formula & space group & case & method & remark & result & measured \\
\hline
Zr$_{2}$SnSe$_{6}$ & C2/m & - & rev-vdW-DF2 & doubtful: the gap is so narrow that the bands may be inverted & direction-averaged hole mass m$_{h}$ (harmonic mean) 0.340 m_e & - \\
Ba2CdS3 & Pnma & +3.6% shear strain between [100] and [001] & GGA-PBEsol & - & strain energy per atom 2.802 meV atom⁻¹; shear stress component 0.911 GPa & - \\
FeCo$_{4}$In$_{5}$ & P4/mmm & - & PBEsol+DMFT & - & max. long-lived d moment (PM state) 1.778 Bohr magnetons; maximum instantaneous local moment of a d shell 2.265 Bohr magnetons; QP mass enhancement 2.799 & - \\
CaMnSb$_{2}$ & P4/nmm & (001) biaxial strain, ε = +3% & PBEsol+DMFT & - & max. long-lived d moment (PM state) 4.669 Bohr magnetons; maximum instantaneous local moment of a d shell 4.707 Bohr magnetons & - \\
Pb$_{2}$CdSSe$_{2}$ & I4mm & - & r2SCAN meta-GGA & - & cell length a 4.247 Å; lattice parameter c 17.70 Å; ρ 7.459 g/cc; mean nearest-neighbour distance 2.796 Å; distance from lead to the closest atom in its first coordination shell 2.882 Å; distance from Pb to its farthest first-shell neighbor 3.263 Å & - \\
CoGa2Al6 & P-62m & - & HSE06 hybrid DFT & - & DOS near E$_{F}$ (about ±0.2 eV) 0.226 states/eV per atom & - \\
wurtzite MgTe & - & under uniaxial strain of -1.5% in the [11-20] direction & GGA-PBEsol & - & calculated bandgap energy 2.36 eV & unstrained MgTe (β, wurtzite, P63mc): band gap 3.49 eV (direct) \\
CaSeO3 & P21/c & -1.5% biaxial strain in the (010) plane & r2SCAN meta-GGA & - & distance from O to its farthest first-shell neighbor 1.725 Å; ε$_{⊥}$ (normal to the (010) plane) 0.695 % & - \\
ZnInPO & Pmc21 & -2.25% uniaxial strain along [100] & HSE06 hybrid DFT & doubtful & calculated direct band gap 0.300 eV & - \\
FeNiF$_{6}$ & R-3 & - & PBEsol+U & - & DOS near E$_{F}$ (about ±0.2 eV) 0.276 states/eV per atom; spin polarization near the Fermi level 99.94 %; maximum site-projected spin moment 4.287 Bohr magnetons & - \\
RhAgCu5Al & Pmm2 & +2.25% shear strain between [010] and [001] & GGA-PBEsol & - & DOS near E$_{F}$ (about ±0.2 eV) 0.404 states/eV per atom; strain energy per atom 1.019 meV atom⁻¹; shear stress component 1.137 GPa & - \\
Co5Ni3 & Cmmm & +2.25% uniaxial strain along [100] & r2SCAN meta-GGA & - & DOS near E$_{F}$ (about ±0.2 eV) 0.856 states/eV per atom; spin polarization near the Fermi level -69.44 %; maximum site-projected spin moment 1.939 Bohr magnetons; strain energy per atom 0.988 meV atom⁻¹; applied uniaxial stress (σ > 0 for tension) 1.711 GPa & - \\
Ca2NiO4 & I4/mmm & spins ferromagnetic & HSE06 hybrid DFT & doubtful: the run may have ended in a false, metastable or unconverged electronic or spin state & maximum site-projected spin moment 0.120 Bohr magnetons & - \\
Co$_{6}$InGa$_{3}$Al$_{2}$ & Cm & - & SevenNet-l3i5 (machine-learned potential) & without LO-TO splitting & maximum zone-center phonon frequency (no LO-TO splitting) 332 cm⁻¹ & - \\
SnO & I4/m & (100) biaxial strain, ε = +2.4% & HSE06 hybrid DFT & - & calculated direct band gap 1.990 eV & unstrained SnO (P4/nmm): smallest direct gap 2.5 eV \\
ZnGeSe & P3m1 & - & rev-vdW-DF2 & - & formation enthalpy -0.08 eV per atom & - \\
InGa$_{2}$Al$_{3}$P$_{6}$ & P3m1 & - & GFN1-xTB (tight binding) & - & atomic volume 22.4 Å^3/atom & - \\
C4H10N2O4 & P212121 & -1.5% biaxial strain in the (001) plane & r2SCAN+D3(BJ)-ATM & - & direction-averaged hole mass m$_{h}$ (harmonic mean) 4.235 m_e; strain energy per atom 0.476 meV atom⁻¹; mean in-plane stress (negative in compression) -0.641 GPa & - \\
BaSrLaBiO$_{6}$ & Cm & in the BaSrLaTaO$_{6}$ lattice & r2SCAN meta-GGA & doubtful & direction-averaged hole mass m$_{h}$ (harmonic mean) 1.146 m_e & - \\
Mg5S4Te & I-4 & - & SevenNet-0 (machine-learned potential) & - & elastic stiffness coefficient c$_{44}$ 24.93 GPa; VRH Poisson's ratio 0.332; polycrystalline longitudinal sound velocity 5.280 km/s; transverse sound velocity v$_{t}$ of the polycrystalline aggregate 2.651 km/s; Debye temperature from elastic wave velocities 303.0 K & - \\
Cs2Rb2HgSb2 & R-3m & -1% biaxial strain in the (0001) plane & r2SCAN meta-GGA & - & direction-averaged hole mass m$_{h}$ (harmonic mean) 1.261 m_e; strain energy per atom 0.826 meV atom⁻¹; mean in-plane stress (negative in compression) -0.230 GPa & - \\
Ta2CoCu & I4/mmm & - & r2SCAN meta-GGA & - & elastic stiffness coefficient c$_{33}$ 286.1 GPa; elastic stiffness coefficient c$_{44}$ 93.99 GPa; VRH Poisson's ratio 0.375 & - \\
La$_{3}$Mg$_{4}$Y & P4/mmm & in the Sr$_{3}$Mg$_{4}$Y lattice & GGA-PBEsol & - & bulk modulus 24 GPa & - \\
NbV$_{3}$O$_{10}$ & P1 & at 6 GPa & r2SCAN meta-GGA & - & atomic volume 11.8 Å^3/atom & - \\